1. Rb2Yb5Si12 [Immm]: r²SCAN+rVV10 volumetric mass density 5.71 g/cc, ΔE vs. competing phases 50 meV per atom, crystal binding energy relative to isolated atoms 4.16 eV per atom, N(EF) 0.43 per eV per atom
2. Ni₃Sr [#166]: DFT-r2SCAN volumetric mass density 7.12 g/cc, ΔE vs. competing phases 77 meV per atom, crystal binding energy relative to isolated atoms 3.89 eV per atom
3. PPt₅Tl [#123]: DFT-r2SCAN volumetric mass density 17.82 g/cc, ΔE vs. competing phases -9 meV per atom, crystal binding energy relative to isolated atoms 5.13 eV per atom, N(EF) 0.19 per eV per atom
4. HfPd2Pt [P4/mmm]: DFT-r2SCAN volumetric mass density 15.34 g/cc, ΔE vs. competing phases -2 meV per atom, crystal binding energy relative to isolated atoms 6.04 eV per atom, N(EF) 0.11 per eV per atom
5. Cl₆LiNb [#148]: r²SCAN+rVV10 volumetric mass density 2.83 g/cc, ΔE vs. competing phases 21 meV per atom, crystal binding energy relative to isolated atoms 3.73 eV per atom
6. MoPRh [#62]: DFT-r2SCAN volumetric mass density 9.39 g/cc, ΔE vs. competing phases 16 meV per atom, crystal binding energy relative to isolated atoms 5.46 eV per atom, N(EF) 0.34 per eV per atom
7. KNaO [P4/nmm]: DFT-r2SCAN volumetric mass density 2.67 g/cc, ΔE vs. competing phases 2 meV per atom, crystal binding energy relative to isolated atoms 2.85 eV per atom
8. As₆Cs₃Mo₄W₂ [#139]: DFT-r2SCAN volumetric mass density 7.25 g/cc, ΔE vs. competing phases 57 meV per atom, crystal binding energy relative to isolated atoms 4.18 eV per atom, N(EF) 0.13 per eV per atom
9. NiRhAl2 [Fm-3m]: DFT-PBE volumetric mass density 6.91 g/cc, ΔE vs. competing phases 52 meV per atom, crystal binding energy relative to isolated atoms 5.15 eV per atom, N(EF) 0.63 per eV per atom
10. Fe₂Ge₂U [#139]: DFT-r2SCAN volumetric mass density 9.68 g/cc, ΔE vs. competing phases -25 meV per atom, crystal binding energy relative to isolated atoms 4.78 eV per atom, N(EF) 0.59 per eV per atom
11. Br₄K₂Sr [#122]: DFT-r2SCAN volumetric mass density 3.57 g/cc, ΔE vs. competing phases 19 meV per atom, crystal binding energy relative to isolated atoms 3.42 eV per atom
12. F₃NbO [#155]: r²SCAN+rVV10 volumetric mass density 3.33 g/cc, crystal binding energy relative to isolated atoms 5.69 eV per atom
13. CCuYb [#12]: r²SCAN+rVV10 volumetric mass density 9.33 g/cc, ΔE vs. competing phases 64 meV per atom, crystal binding energy relative to isolated atoms 4.92 eV per atom, N(EF) 0.54 per eV per atom
14. PPtSr [#14]: DFT-r2SCAN volumetric mass density 7.47 g/cc, crystal binding energy relative to isolated atoms 4.81 eV per atom, N(EF) 0.058 per eV per atom
15. La₄Pd₇Rh₆ [#229]: DFT-r2SCAN volumetric mass density 10.14 g/cc, ΔE vs. competing phases 138 meV per atom, crystal binding energy relative to isolated atoms 5.06 eV per atom, N(EF) 0.94 per eV per atom
16. PrIrGe2 [Immm]: DFT-r2SCAN volumetric mass density 9.88 g/cc, ΔE vs. competing phases -16 meV per atom, N(EF) 0.36 per eV per atom
17. LiScSiO4 [Pnma]: DFT-r2SCAN volumetric mass density 3.20 g/cc, ΔE vs. competing phases -14 meV per atom, crystal binding energy relative to isolated atoms 6.32 eV per atom
18. LuPt [#63]: DFT-r2SCAN volumetric mass density 14.80 g/cc, ΔE vs. competing phases 11 meV per atom, crystal binding energy relative to isolated atoms 6.37 eV per atom, N(EF) 0.63 per eV per atom
19. CsICl2 [R-3m]: r²SCAN+rVV10 volumetric mass density 4.00 g/cc, ΔE vs. competing phases -52 meV per atom, crystal binding energy relative to isolated atoms 2.60 eV per atom [measured: density 3.86 g/cm³]
20. Al₂Na₂O₁₀Si₃ [#2]: DFT-r2SCAN volumetric mass density 3.32 g/cc, crystal binding energy relative to isolated atoms 5.96 eV per atom
21. NiY₃ [#62], spin polarization neglected: DFT-r2SCAN volumetric mass density 5.09 g/cc, crystal binding energy relative to isolated atoms 4.45 eV per atom, N(EF) 0.961 per eV per atom
22. Mo3Al8 [C2/m]: DFT-r2SCAN volumetric mass density 5.10 g/cc, ΔE vs. competing phases -22 meV per atom, crystal binding energy relative to isolated atoms 4.52 eV per atom, N(EF) 0.04 per eV per atom [measured: density 5.049 g/cm³ (monoclinic, phase stable above 1403 K, X-ray)]
23. AlI₃TeTl₂ [#4]: DFT-r2SCAN volumetric mass density 5.38 g/cc, ΔE vs. competing phases 45 meV per atom, crystal binding energy relative to isolated atoms 2.66 eV per atom
24. hexagonal GaInO₃: r²SCAN+rVV10 volumetric mass density 6.76 g/cc, ΔE vs. competing phases -5 meV per atom, crystal binding energy relative to isolated atoms 4.88 eV per atom
25. CoLaSi [#129]: DFT-r2SCAN volumetric mass density 6.18 g/cc, ΔE vs. competing phases -69 meV per atom, crystal binding energy relative to isolated atoms 5.08 eV per atom, N(EF) 0.30 per eV per atom
26. Pd₃Tl [#221]: DFT-r2SCAN volumetric mass density 13.12 g/cc, crystal binding energy relative to isolated atoms 3.81 eV per atom, N(EF) 0.857 per eV per atom
27. MgMoO₆Pb₂ [#146]: DFT-r2SCAN volumetric mass density 8.21 g/cc, ΔE vs. competing phases 50 meV per atom, crystal binding energy relative to isolated atoms 4.98 eV per atom
28. FNa₃O₄Sc₂ [#166]: DFT-r2SCAN volumetric mass density 3.44 g/cc, crystal binding energy relative to isolated atoms 5.43 eV per atom
29. Mg₃Na₄O₁₀Sb₂ [#5]: DFT-r2SCAN volumetric mass density 4.25 g/cc, crystal binding energy relative to isolated atoms 4.45 eV per atom
30. half-Heusler HfRhSb [#216]: r²SCAN+D4 volumetric mass density 10.97 g/cc, ΔE vs. competing phases -286 meV per atom
31. B2 OsSi: DFT-PBE volumetric mass density 14.01 g/cc, ΔE vs. competing phases 34 meV per atom, crystal binding energy relative to isolated atoms 6.81 eV per atom, N(EF) 0.15 per eV per atom [measured: density 13.98 g/cm³ (CsCl type)]
32. berndtite (S₂Sn) [#164]: r²SCAN+rVV10 volumetric mass density 4.39 g/cc, ΔE vs. competing phases -86 meV per atom, crystal binding energy relative to isolated atoms 3.73 eV per atom [measured: density 4.5 g/cm³ (288 to 298 K), cohesive energy 3.49 eV per atom (heats of formation)]